Relaxed structures from a DFT study of NO adsorbed on fluorinated bixbyite Y2O3(111), with 3.1 bridging F per nm²

They can include metastable forms and reference structures, such as a clean host or a free molecule. Learned potentials proposed many of the starting structures, and made any amorphous part.

A slab (F12NO67Y48, net moment 1 μB), relaxed in r2SCAN+rVV10 with the first 43 atoms held:
128
Lattice="14.9658 0 0 -7.4829 12.9608 0 0 0 26" pbc="T T F"
F 4.047 0.017 5.001
F 12.923 3.493 5
F 5.474 9.456 5.006
F 0.049 6.609 5.212
F -1.782 9.61 5.212
F 1.732 9.696 5.212
O 3.622 6.319 5.573
O -3.82 6.661 5.574
O 0.197 12.935 5.573
O 10.936 0.109 5.799
O 9.258 3.16 5.781
O 2.113 3.43 5.799
O 5.593 3.358 5.781
O 7.597 6.435 5.781
O 9.4 9.412 5.8
Y -1.974 5.538 6.064
Y 3.67 8.479 6.064
Y -1.698 11.896 6.064
Y 3.773 2.04 6.223
Y 7.346 2.067 6.154
Y 11.31 2.242 6.223
Y 9.499 5.325 6.154
Y 5.602 5.561 6.154
Y 7.366 8.671 6.223
Y 0 8.637 6.348
Y 1.764 5.469 6.401
Y -3.626 8.694 6.401
Y 1.86 11.75 6.401
Y 0.272 2.369 6.498
Y -5.563 11.536 6.499
Y 5.291 12.004 6.497
O 1.866 0.789 6.745
O 13.347 1.215 6.743
O 7.237 10.947 6.746
O 5.519 0.789 7.097
O 11.52 4.381 7.097
O -0.263 4.499 7.071
O 5.409 7.783 7.095
O 3.713 10.479 7.072
O -3.451 10.934 7.072
O -1.658 7.551 7.281
O 1.77 7.746 7.28
O -0.112 10.617 7.281
O 7.581 2.321 8.298
O 5.702 5.234 8.298
O 9.167 5.41 8.299
O 11.04 1.948 8.458
O 3.651 2.422 8.459
O 7.756 8.586 8.462
O 2.038 5.145 8.613
O -4.038 8.62 8.618
O 1.999 12.145 8.617
O 0.249 2.14 8.718
O -5.748 11.667 8.72
O 5.493 12.1 8.72
Y 2.118 0.93 9.098
Y 13.097 1.362 9.097
Y 7.231 10.659 9.098
Y 5.635 1.337 9.186
Y 10.992 4.212 9.187
Y 5.823 7.411 9.187
Y 0.005 4.318 9.299
Y 7.484 4.322 9.346
Y -3.734 10.794 9.302
Y 3.728 10.799 9.307
Y 9.148 1.229 9.449
Y 3.975 4.421 9.452
Y 1.875 7.269 9.504
Y 9.329 7.309 9.459
Y -2.114 7.697 9.509
Y 0.238 10.944 9.506
O -0.241 6.484 9.876
O 1.966 9.499 9.884
O -1.736 9.923 9.897
O 4.031 0.013 9.994
O 12.94 3.48 9.993
O 5.474 9.464 9.998
O 7.211 0.061 10.169
O 11.305 6.213 10.17
O 3.933 6.678 10.167
O 5.793 3.224 10.372
O 9.278 3.406 10.371
O 7.382 6.335 10.375
O 13.19 0.877 11.328
O 1.649 1.092 11.329
O 7.606 10.981 11.33
O 9.56 0.866 11.534
O 0.275 4.14 11.523
O 3.447 4.245 11.54
O -4.035 10.655 11.521
O 3.737 11.114 11.541
O 9.448 7.852 11.552
O 1.638 7.408 11.822
O -1.855 7.817 11.818
O 0.236 10.676 11.852
Y -0.248 6.259 12.106
Y 2.178 9.568 12.121
Y -1.956 10.023 12.142
Y -1.756 3.16 12.201
Y 5.615 9.855 12.206
Y -3.861 12.898 12.201
Y 7.48 12.959 12.258
Y 3.652 6.384 12.399
Y -3.757 6.601 12.396
Y 0.111 12.954 12.402
Y 9.37 3.078 12.522
Y 5.457 3.317 12.522
Y 7.627 6.577 12.525
Y 9.176 9.721 12.547
Y 11.295 0.156 12.553
Y 1.964 3.085 12.55
O -2.094 5.203 12.808
O 4.023 8.526 12.809
O -1.923 12.167 12.808
O 7.366 2.208 12.884
O 9.388 5.286 12.888
O 5.704 5.483 12.885
O 3.81 1.963 13.057
O 11.36 2.316 13.056
O 7.282 8.682 13.06
F -0.053 2.03 13.399
F 5.745 11.896 13.398
F -5.696 11.989 13.4
F 1.985 5.164 13.595
F -3.926 8.706 13.556
F 1.987 12.176 13.624
N 0.129 9.615 14.001
O 0.132 10.31 14.925

A slab (F12NO67Y48, net moment 1 μB), relaxed in r2SCAN+rVV10 with the first 43 atoms held:
128
Lattice="14.9658 0 0 -7.4829 12.9608 0 0 0 26" pbc="T T F"
F 4.047 0.017 5.001
F 12.923 3.493 5
F 5.474 9.456 5.006
F 0.049 6.609 5.212
F -1.782 9.61 5.212
F 1.732 9.696 5.212
O 3.622 6.319 5.573
O -3.82 6.661 5.574
O 0.197 12.935 5.573
O 10.936 0.109 5.799
O 9.258 3.16 5.781
O 2.113 3.43 5.799
O 5.593 3.358 5.781
O 7.597 6.435 5.781
O 9.4 9.412 5.8
Y -1.974 5.538 6.064
Y 3.67 8.479 6.064
Y -1.698 11.896 6.064
Y 3.773 2.04 6.223
Y 7.346 2.067 6.154
Y 11.31 2.242 6.223
Y 9.499 5.325 6.154
Y 5.602 5.561 6.154
Y 7.366 8.671 6.223
Y 0 8.637 6.348
Y 1.764 5.469 6.401
Y -3.626 8.694 6.401
Y 1.86 11.75 6.401
Y 0.272 2.369 6.498
Y -5.563 11.536 6.499
Y 5.291 12.004 6.497
O 1.866 0.789 6.745
O 13.347 1.215 6.743
O 7.237 10.947 6.746
O 5.519 0.789 7.097
O 11.52 4.381 7.097
O -0.263 4.499 7.071
O 5.409 7.783 7.095
O 3.713 10.479 7.072
O -3.451 10.934 7.072
O -1.658 7.551 7.281
O 1.77 7.746 7.28
O -0.112 10.617 7.281
O 7.592 2.304 8.318
O 5.706 5.227 8.303
O 9.161 5.394 8.305
O 11.029 1.937 8.473
O 3.653 2.428 8.46
O 7.764 8.576 8.458
O 2.037 5.158 8.613
O -4.043 8.612 8.614
O 1.996 12.152 8.625
O 0.25 2.144 8.714
O -5.751 11.672 8.714
O 5.506 12.099 8.71
Y 2.117 0.935 9.093
Y 13.095 1.358 9.092
Y 7.236 10.655 9.09
Y 5.642 1.33 9.197
Y 10.985 4.195 9.188
Y 5.831 7.405 9.186
Y 0.002 4.327 9.288
Y -3.742 10.793 9.292
Y 3.737 10.797 9.287
Y 7.489 4.306 9.368
Y 3.964 4.432 9.444
Y 9.138 1.211 9.519
Y 1.87 7.3 9.512
Y 9.332 7.299 9.463
Y -2.112 7.688 9.504
Y 0.226 10.932 9.508
O -0.231 6.49 9.879
O 1.98 9.525 9.886
O -1.76 9.908 9.881
O 4.027 0.017 9.992
O 12.94 3.478 9.983
O 5.492 9.453 9.983
O 7.21 0.043 10.196
O 11.308 6.204 10.17
O 3.925 6.695 10.166
O 5.771 3.23 10.386
O 9.286 3.388 10.408
O 7.387 6.326 10.386
O 13.193 0.866 11.323
O 1.641 1.102 11.323
O 7.615 10.979 11.324
O 0.272 4.136 11.501
O 3.42 4.277 11.548
O -4.06 10.668 11.499
O 3.818 11.144 11.477
O 9.527 0.829 11.645
O 9.458 7.849 11.558
O 1.624 7.472 11.839
O -1.841 7.806 11.825
O 0.181 10.604 11.836
Y -0.223 6.256 12.115
Y 2.203 9.675 12.135
Y -1.997 10.005 12.122
Y -1.738 3.159 12.182
Y 5.636 9.858 12.185
Y -3.864 12.906 12.197
Y 7.485 12.955 12.251
Y 3.617 6.452 12.394
Y -3.738 6.602 12.393
Y 1.927 3.088 12.546
Y 5.336 3.407 12.504
Y 7.633 6.58 12.533
Y 9.18 9.725 12.544
Y 0.127 12.762 12.463
Y 11.325 0.124 12.563
Y 9.453 3.104 12.582
O 7.284 2.269 12.744
O -2.084 5.197 12.801
O 4.022 8.571 12.805
O -1.952 12.134 12.807
O 9.412 5.296 12.898
O 5.667 5.54 12.886
O 11.407 2.301 13.048
O 3.772 1.984 13.06
O 7.293 8.68 13.056
F -0.05 2.031 13.395
F 5.765 11.889 13.404
F -5.694 11.994 13.395
F 1.883 5.211 13.547
F -3.879 8.747 13.525
F 2.116 11.71 13.469
N 7.87 2.163 14.24
O 7.941 0.95 14.542

A slab (F12NO67Y48, net moment 1 μB), relaxed in r2SCAN+rVV10 with the first 43 atoms held:
128
Lattice="14.9658 0 0 -7.4829 12.9608 0 0 0 26" pbc="T T F"
F 4.047 0.017 5.001
F 12.923 3.493 5
F 5.474 9.456 5.006
F 0.049 6.609 5.212
F -1.782 9.61 5.212
F 1.732 9.696 5.212
O 3.622 6.319 5.573
O -3.82 6.661 5.574
O 0.197 12.935 5.573
O 10.936 0.109 5.799
O 9.258 3.16 5.781
O 2.113 3.43 5.799
O 5.593 3.358 5.781
O 7.597 6.435 5.781
O 9.4 9.412 5.8
Y -1.974 5.538 6.064
Y 3.67 8.479 6.064
Y -1.698 11.896 6.064
Y 3.773 2.04 6.223
Y 7.346 2.067 6.154
Y 11.31 2.242 6.223
Y 9.499 5.325 6.154
Y 5.602 5.561 6.154
Y 7.366 8.671 6.223
Y 0 8.637 6.348
Y 1.764 5.469 6.401
Y -3.626 8.694 6.401
Y 1.86 11.75 6.401
Y 0.272 2.369 6.498
Y -5.563 11.536 6.499
Y 5.291 12.004 6.497
O 1.866 0.789 6.745
O 13.347 1.215 6.743
O 7.237 10.947 6.746
O 5.519 0.789 7.097
O 11.52 4.381 7.097
O -0.263 4.499 7.071
O 5.409 7.783 7.095
O 3.713 10.479 7.072
O -3.451 10.934 7.072
O -1.658 7.551 7.281
O 1.77 7.746 7.28
O -0.112 10.617 7.281
O 7.588 2.308 8.303
O 5.697 5.231 8.299
O 9.166 5.4 8.3
O 11.038 1.944 8.466
O 3.652 2.424 8.462
O 7.759 8.58 8.459
O 2.038 5.154 8.617
O -4.042 8.613 8.615
O 2 12.148 8.62
O 0.249 2.143 8.718
O -5.749 11.67 8.716
O 5.502 12.103 8.718
Y 2.117 0.931 9.098
Y 13.098 1.36 9.099
Y 7.235 10.656 9.095
Y 5.635 1.334 9.189
Y 10.988 4.205 9.187
Y 5.823 7.408 9.185
Y 0.007 4.325 9.293
Y 7.48 4.315 9.342
Y -3.743 10.791 9.297
Y 3.737 10.8 9.298
Y 9.149 1.219 9.475
Y 3.97 4.425 9.459
Y 1.875 7.289 9.515
Y 9.328 7.302 9.457
Y -2.116 7.691 9.508
Y 0.236 10.935 9.509
O -0.236 6.49 9.882
O 1.983 9.514 9.888
O -1.749 9.914 9.877
O 4.03 0.01 9.994
O 12.941 3.481 9.991
O 5.481 9.459 9.985
O 7.212 0.056 10.179
O 11.308 6.206 10.172
O 3.928 6.686 10.173
O 5.789 3.224 10.374
O 9.271 3.396 10.377
O 7.38 6.327 10.373
O 13.185 0.881 11.343
O 1.647 1.093 11.328
O 7.619 10.978 11.32
O 0.274 4.138 11.515
O 3.441 4.256 11.549
O 9.449 7.842 11.548
O -4.039 10.652 11.515
O 3.778 11.133 11.513
O 9.556 0.852 11.582
O 1.625 7.456 11.844
O -1.852 7.82 11.837
O 0.2 10.636 11.823
Y -0.235 6.262 12.113
Y 2.184 9.652 12.129
Y -1.953 10.029 12.111
Y -1.736 3.168 12.187
Y 5.627 9.844 12.192
Y -3.867 12.896 12.201
Y 7.482 12.951 12.261
Y 3.639 6.411 12.403
Y -3.76 6.592 12.401
Y 0.104 12.896 12.401
Y 1.96 3.086 12.549
Y 9.332 3.068 12.522
Y 5.449 3.318 12.524
Y 7.623 6.57 12.524
Y 9.179 9.711 12.547
Y 11.319 0.131 12.576
O -2.086 5.202 12.809
O 4.016 8.55 12.809
O -1.935 12.159 12.816
O 7.347 2.183 12.889
O 9.379 5.275 12.889
O 5.694 5.488 12.887
O 3.802 1.963 13.057
O 11.35 2.355 13.056
O 7.286 8.673 13.055
F -0.047 2.035 13.395
F 5.78 11.845 13.379
F -5.696 11.986 13.4
F 2.005 11.918 13.52
F 1.935 5.189 13.571
F -3.955 8.68 13.57
N 11.838 1.055 14.879
O 11.632 1.601 15.874

A slab (F12NO67Y48, net moment 1 μB), relaxed in r2SCAN+rVV10 with the first 43 atoms held:
128
Lattice="14.9658 0 0 -7.4829 12.9608 0 0 0 26" pbc="T T F"
F 4.047 0.017 5.001
F 12.923 3.493 5
F 5.474 9.456 5.006
F 0.049 6.609 5.212
F -1.782 9.61 5.212
F 1.732 9.696 5.212
O 3.622 6.319 5.573
O -3.82 6.661 5.574
O 0.197 12.935 5.573
O 10.936 0.109 5.799
O 9.258 3.16 5.781
O 2.113 3.43 5.799
O 5.593 3.358 5.781
O 7.597 6.435 5.781
O 9.4 9.412 5.8
Y -1.974 5.538 6.064
Y 3.67 8.479 6.064
Y -1.698 11.896 6.064
Y 3.773 2.04 6.223
Y 7.346 2.067 6.154
Y 11.31 2.242 6.223
Y 9.499 5.325 6.154
Y 5.602 5.561 6.154
Y 7.366 8.671 6.223
Y 0 8.637 6.348
Y 1.764 5.469 6.401
Y -3.626 8.694 6.401
Y 1.86 11.75 6.401
Y 0.272 2.369 6.498
Y -5.563 11.536 6.499
Y 5.291 12.004 6.497
O 1.866 0.789 6.745
O 13.347 1.215 6.743
O 7.237 10.947 6.746
O 5.519 0.789 7.097
O 11.52 4.381 7.097
O -0.263 4.499 7.071
O 5.409 7.783 7.095
O 3.713 10.479 7.072
O -3.451 10.934 7.072
O -1.658 7.551 7.281
O 1.77 7.746 7.28
O -0.112 10.617 7.281
O 7.579 2.323 8.298
O 5.695 5.232 8.3
O 9.168 5.407 8.3
O 11.038 1.949 8.457
O 3.649 2.424 8.462
O 7.759 8.583 8.459
O 2.036 5.151 8.618
O -4.031 8.616 8.618
O 2.004 12.151 8.614
O 0.25 2.14 8.716
O -5.746 11.664 8.72
O 5.499 12.099 8.716
Y 2.117 0.93 9.095
Y 13.097 1.361 9.091
Y 7.233 10.656 9.097
Y 5.633 1.338 9.188
Y 10.993 4.213 9.189
Y 5.823 7.41 9.186
Y -0.001 4.322 9.297
Y 7.481 4.32 9.348
Y -3.736 10.788 9.304
Y 3.734 10.799 9.299
Y 9.148 1.231 9.451
Y 3.969 4.424 9.463
Y 1.868 7.28 9.512
Y 9.332 7.307 9.455
Y -2.102 7.691 9.507
Y 0.244 10.95 9.506
O -0.241 6.484 9.9
O 1.979 9.508 9.878
O -1.735 9.911 9.892
O 4.029 0.008 9.993
O 12.937 3.473 9.983
O 5.478 9.461 9.993
O 7.213 0.07 10.165
O 11.319 6.222 10.177
O 3.93 6.683 10.172
O 5.786 3.227 10.377
O 9.279 3.406 10.373
O 7.379 6.331 10.374
O 13.19 0.868 11.323
O 1.651 1.091 11.329
O 7.609 10.978 11.327
O 9.563 0.86 11.54
O 0.273 4.102 11.507
O 9.443 7.843 11.542
O -4.019 10.649 11.536
O 3.754 11.121 11.522
O 3.437 4.258 11.56
O 1.637 7.445 11.819
O 0.236 10.682 11.817
O -1.835 7.835 11.885
Y 2.173 9.618 12.113
Y -1.915 10.086 12.129
Y -1.761 3.143 12.188
Y -0.198 6.208 12.158
Y 5.618 9.853 12.2
Y -3.87 12.904 12.2
Y 7.481 12.95 12.255
Y 3.641 6.411 12.393
Y -3.775 6.582 12.419
Y 0.126 12.934 12.397
Y 11.306 0.148 12.55
Y 1.954 3.075 12.546
Y 9.369 3.068 12.524
Y 5.456 3.319 12.528
Y 7.62 6.573 12.524
Y 9.18 9.704 12.554
O -2.103 5.183 12.766
O 4.016 8.546 12.811
O -1.921 12.197 12.797
O 7.368 2.205 12.885
O 9.383 5.279 12.892
O 5.693 5.489 12.888
O 3.803 1.966 13.061
O 11.359 2.304 13.06
O 7.279 8.676 13.055
F -0.055 2.019 13.401
F 5.749 11.892 13.397
F -5.697 11.987 13.397
F 1.845 5.214 13.532
F -4.029 8.625 13.607
F 2.015 12.082 13.586
N -1.037 7.862 13.972
O -0.853 8.97 14.313

A slab (F12NO67Y48, net moment 1 μB), relaxed in r2SCAN+rVV10 with the first 43 atoms held:
128
Lattice="14.9658 0 0 -7.4829 12.9608 0 0 0 26" pbc="T T F"
F 4.047 0.017 5.001
F 12.923 3.493 5
F 5.474 9.456 5.006
F 0.049 6.609 5.212
F -1.782 9.61 5.212
F 1.732 9.696 5.212
O 3.622 6.319 5.573
O -3.82 6.661 5.574
O 0.197 12.935 5.573
O 10.936 0.109 5.799
O 9.258 3.16 5.781
O 2.113 3.43 5.799
O 5.593 3.358 5.781
O 7.597 6.435 5.781
O 9.4 9.412 5.8
Y -1.974 5.538 6.064
Y 3.67 8.479 6.064
Y -1.698 11.896 6.064
Y 3.773 2.04 6.223
Y 7.346 2.067 6.154
Y 11.31 2.242 6.223
Y 9.499 5.325 6.154
Y 5.602 5.561 6.154
Y 7.366 8.671 6.223
Y 0 8.637 6.348
Y 1.764 5.469 6.401
Y -3.626 8.694 6.401
Y 1.86 11.75 6.401
Y 0.272 2.369 6.498
Y -5.563 11.536 6.499
Y 5.291 12.004 6.497
O 1.866 0.789 6.745
O 13.347 1.215 6.743
O 7.237 10.947 6.746
O 5.519 0.789 7.097
O 11.52 4.381 7.097
O -0.263 4.499 7.071
O 5.409 7.783 7.095
O 3.713 10.479 7.072
O -3.451 10.934 7.072
O -1.658 7.551 7.281
O 1.77 7.746 7.28
O -0.112 10.617 7.281
O 7.582 2.313 8.299
O 5.705 5.233 8.297
O 9.166 5.409 8.298
O 11.039 1.945 8.459
O 3.655 2.42 8.457
O 7.757 8.586 8.461
O 2.04 5.144 8.613
O -4.041 8.621 8.617
O 1.995 12.139 8.618
O 0.25 2.143 8.718
O -5.75 11.67 8.718
O 5.494 12.101 8.72
Y 2.118 0.933 9.096
Y 13.098 1.365 9.097
Y 7.231 10.66 9.095
Y 5.639 1.329 9.189
Y 10.99 4.208 9.187
Y 5.823 7.411 9.188
Y 0.006 4.322 9.301
Y 7.485 4.319 9.346
Y -3.735 10.798 9.296
Y 3.729 10.801 9.306
Y 3.978 4.418 9.448
Y 9.147 1.222 9.452
Y 1.878 7.266 9.505
Y 9.328 7.308 9.459
Y -2.118 7.698 9.506
Y 0.234 10.929 9.509
O -0.239 6.49 9.874
O 1.97 9.497 9.882
O -1.745 9.926 9.904
O 4.029 0.015 9.991
O 12.942 3.484 9.992
O 5.476 9.466 9.996
O 7.212 0.039 10.182
O 11.299 6.21 10.167
O 3.936 6.674 10.165
O 5.797 3.218 10.371
O 9.276 3.403 10.371
O 7.383 6.334 10.375
O 13.196 0.884 11.326
O 1.65 1.097 11.328
O 7.607 10.983 11.329
O 9.559 0.861 11.531
O 0.279 4.155 11.53
O 3.452 4.239 11.535
O -4.053 10.666 11.51
O 3.745 11.118 11.544
O 9.449 7.854 11.556
O 1.646 7.4 11.829
O -1.872 7.814 11.796
O 0.228 10.623 11.893
Y -0.258 6.277 12.106
Y 2.212 9.556 12.121
Y -1.752 3.168 12.2
Y 5.627 9.86 12.204
Y -2.012 10.017 12.157
Y -3.867 12.907 12.197
Y -0.002 0.005 12.257
Y 3.661 6.372 12.401
Y -3.76 6.597 12.389
Y 0.116 12.935 12.426
Y 9.366 3.071 12.521
Y 5.461 3.308 12.521
Y 7.627 6.576 12.526
Y 9.169 9.727 12.545
Y 11.298 0.165 12.556
Y 1.968 3.092 12.554
O -2.096 5.209 12.808
O 4.049 8.514 12.799
O -1.932 12.16 12.8
O 7.364 2.189 12.887
O 9.385 5.283 12.885
O 5.713 5.472 12.884
O 11.361 2.326 13.047
O 3.81 1.963 13.06
O 7.287 8.684 13.064
F -0.052 2.034 13.398
F 5.751 11.901 13.397
F -5.697 11.993 13.399
F -3.89 8.749 13.526
F 2.033 5.147 13.616
F 2.004 12.244 13.648
N 0.423 9.76 13.976
O -0.495 9.068 14.207
